First-principles data

crystal, space group, method, result
C6H8N10, "P2_1/c, no. 14", r2SCAN+rVV10 shifted to the HSE06 gap, "threshold energy for direct absorption of 1 per micrometer 3.98 eV; calculated E_onset − Eg 0.12 eV; threshold energy for direct absorption of 10 per micrometer 4.07 eV; absorption coefficient at 589 nm from direct transitions 0.00 per μm; ideal solar cell efficiency η (thickness L = 0.5 μm, direct absorption) 0.0 %"
cesium gold oxide Cs3AuO, "P6_3/mmc, no. 194", r2SCAN+rVV10, energy above hull (E_hull) 0.0 meV per atom; atomisation energy per atom 2.67 eV/atom; density 5.71 g/cc; E_form (SOC) -0.846 eV/atom
potassium rhodium cadmium hydride KRhCdH6, "P312, no. 149", HSE06 hybrid DFT, calculated Eg^dir 4.33 eV; calculated Eg^SOC 3.20 eV
Y-Zr-Ir compound YZr4Ir5, "P4/mmm, no. 123", r2SCAN meta-GGA, energy width ΔE of the hyperbolic window 0.00 eV; mean imaginary dielectric constant ε₂ due to interband transitions at wavelengths of 800 to 2500 nm 42